* NbVMo2F12 (I4/mmm): DFT-PBEsol (remark: not the ground state; doubtful: the cell and its end members may not have kept one structure) enthalpy of mixing ΔH_mix from the P4/mmm end members VMoF6 and NbMoF6 -1.864 meV per atom
* MoTa6 (No. 166): DFT (r2SCAN) lattice constant a 4.650 Å, unit cell dimension c 19.81 Å
* Cs2CuMnCl6 (I4/mmm), neutral Cl vacancy (next to 1 Mn), 30-atom cell, from the pure elements: r2SCAN+rVV10 (remark: doubtful) defect formation enthalpy ΔHf 1.84 eV
* HfS2Se2Ta (No. 8), two-dimensional crystal, thickness of 2 layers: DFT (LDA) N(E) within ~0.2 eV of EF 0.382 states/eV per atom
* Ca2Pd9Sb4 (No. 164): DFT-PBEsol ΔHf -0.57 eV/atom
* CoH3Sc (No. 63), (100) surface, slab thickness = 3.4 Å: DFT (r2SCAN) magnetic moment per atom 0.20 μ_B/atom
* calcium iodide (No. 166), two-dimensional crystal, thickness of 2 layers: r2SCAN+D3(BJ) theoretical VBM–CBM gap 4.23 eV; vs observed: bulk CaI2 (P-3m1): band gap = 6.0 eV
* Al5Ca2Ga2 (No. 123): DFT-PBEsol N(E) within ~0.4 eV of EF 0.333 states/eV per atom
* CaRh2Si2 (I4/mmm), (100) surface, 6.1 Å film: r2SCAN+SOC (remark: doubtful) N(E) within ~0.2 eV of EF 0.523 states/eV per atom
* CdCu2S4Si (No. 121), (100) surface, slab thickness = 10.8 Å: DFT-PBEsol surface energy σ 0.87 J m-2
* MgHgI2, (11-20) film, about 8 Å thick (on the ordered crystal's own axes), with Cl for the outermost I: r2SCAN+D3(BJ) theoretical smallest valence-to-conduction band gap at the same k-point 2.498 eV
* Ba2BiFeO6 (No. 225), (110) surface, slab thickness = 8.7 Å: DFT-PBEsol (remark: not the ground state) theoretical VBM–CBM gap 0.29 eV
* Hf2GeN (P63/mmc), (11-20) surface, 6.4 Å film: DFT (r2SCAN) ⟨dNN⟩ 2.287 Å, separation of the film's two opposite outermost atomic planes 5.042 Å, minimum atomic pair distance r_min 2.087 Å
* GeSi2Ti3Zr3 (No. 189): DFT (r2SCAN) V/N 17.8 Å3/atom
* CF2N2Sr2 (No. 164): rev-vdW-DF2 theoretical maximum gap around the Fermi energy 3.526 eV, theoretical energy separation between the highest filled and lowest empty states 3.526 eV
* CrF6InSn (No. 143), two-dimensional crystal, thickness of 2 layers: LDA+U (remark: doubtful) CBM depth below vacuum 7.27 eV
* Mn5Si3-type Zr5Si3 (P63/mcm), Co substituting for Si, 1 in 12: PET-OMat-S (machine-learned potential) ΔE_sub 2.28 eV
* FeNi3Pt4 (No. 139), (100) surface, slab thickness = 9.5 Å: hybrid DFT (HSE06) vacuum work function 4.66 eV
* Ir3Mg2Zr (No. 65), (010) surface, slab thickness = 6.7 Å: hybrid DFT (HSE06) (remark: doubtful: it includes the strain energy of another functional's geometry) surface energy σ 2.41 J m-2
* HfZrAg2 (P4mm), (110) surface, 7.3 Å film: PET-OMAD-S (machine-learned potential) surface energy σ 1.67 J m-2
* Al6Fe (No. 63), Sn atom occupying an Al lattice site (Sn(Al)) (site 1 of 3), substituted fraction x = 1/24: DFT (LDA) N(E) within ~0.4 eV of EF 0.360 states/eV per atom
* Ni4PdSc (No. 216): HISS N(E) within ~0.4 eV of EF 0.602 states/eV per atom
* MgZn2F6 (P-31m), (10-10) surface, 13.3 Å film: hybrid DFT (HSE06) ionisation energy 9.29 eV
* TiMnPtAl (F-43m), Ir substituting for Pt, 1 in 8: DFT (r2SCAN) max. atomic spin moment ms 4.066 μ_B